DFT results

Compound	Space group	Functional	Remark	E_form [eV per atom]	experimental value
ferroelectric orthorhombic hafnium(IV) oxide	-	MS2	doubtful: it includes the strain energy of another functional's geometry	-3.70	HfO2 (monoclinic, P21/c): formation enthalpy = -1144.7 kJ/mol (298 K)
AuPdSn₂	P3̄m1	vdW-DF-cx	-	-0.30	-
W₃TaS₄Se₄	P3m1	LDA	doubtful: it includes the strain energy of another functional's geometry	-0.84	-
Au₃Ag₃Sn₂	Pm	PBEsol	doubtful: it includes the strain energy of another functional's geometry	-0.07	-
ordered Mg₀.₅Zn₀.₅O	Cm	PBE	doubtful: it includes the strain energy of another functional's geometry	-2.02	-
ordered In₀.₂₅Ga₀.₂₅Al₀.₅N	P4̄2m	LDA	-	-1.08	-
CsLaSn₂O₆	I4̄2m	PBEsol	-	-2.09	-
SnReS4	Imma	r2SCAN	doubtful: it includes the strain energy of another functional's geometry	-0.40	-
KLaHf₂S₆	P4/mmm	MACE-MPA-0 (machine-learned potential)	-	-1.60	-
δ-niobium(III) nitride	-	PBEsol	-	-1.20	NbN (phase not stated): formation enthalpy = -56.2 kcal/mol (298 K)
B₄SbP₃	P4̄3m	PBE	-	-0.10	-
ReAg	Cmmm	vdW-DF2	-	0.69	-
GaB₅N₅P	P3m1	PET-OMat-S (machine-learned potential)	doubtful: it includes the strain energy of another functional's geometry	-0.34	-
Li₂CdGe	Fm3̄m	PET-MAD-S 1.6 (machine-learned potential)	-	-0.26	-
Rb2CuNiF6	Fm-3m	PBE+U	-	-2.47	-
hexagonal zinc telluride	P6₃mc	r2SCAN+D3(BJ)	doubtful: it includes the strain energy of another functional's geometry	-0.52	ZnTe (F-43m): formation enthalpy = -117.6 kJ/mol